Simulation summary

crystal & system & theory & remark & result \\
\hline
amorphous Ga-Zn oxide (Ga:Zn = 1:1) & O atom (bonded to 2 Ga and 1 Zn at 1.83 to 2.05 Å), defect-free, quenched sample 3 & LAK on r2SCAN geometries & such values missed their lab check; a learned potential made the glass & ¹⁷O quadrupolar coupling constant C_Q 4.65 MHz \\
α-cristobalite SiO2(101) surface with a single-silanol density of 4.9 nm⁻² & reaction Cr(CO)6 → Cr(CO)5* + CO (neutral ligand's displacement), 1.63 nm² supercell & transition-state theory on HSE06-D3(BJ)//r2SCAN+rVV10 & not checked against measurements & lg(k/s⁻¹), adsorbed state → TS, at 300 °C -0.3; lg(k/s⁻¹), adsorbed state → TS, at 400 °C 1.8 \\
amorphous In-Zn oxide (In:Zn = 1:3) & In atom (with a share of the trapped electrons; neighbours O at 2.11, 2.21, 2.30 and 2.38 Å; nearest metal Zn at 2.86 Å; 1.42 Å from the defect) at an O vacancy with one H 4.1 Å away (charge -1; as H on metal; the missing O was bonded to 1 In and 3 Zn; the metals nearest to the vacant site are In at 1.4 Å, Zn at 1.8 Å, Zn at 2.1 Å, Zn at 2.7 Å and Zn at 3.3 Å) & HSE06 on r2SCAN geometries & such values missed their lab check, which had only other elements; a learned potential made the glass; it may ionize in a larger cell; metals trap two of the electrons, and in HSE06 such forms are almost never as stable as charge +1 & ¹¹⁵In nuclear quadrupole coupling constant (C_Q) 180 MHz; EFG tensor asymmetry 0.40 \\
gallium(III) phosphide & H interstitial adjacent to Si incorporated on the Ga sublattice, charge +1, spin 1/2, about C3v symmetry, nucleus: Si with 1 H at 1.63 Å and 3 P at 2.24 Å, part of the defect, 3.25 Å from the atom with the most spin & DD-PBE0 on HSE06 geometries & this charge is never the stable one & local spin population from Voronoi analysis 0.209 electrons \\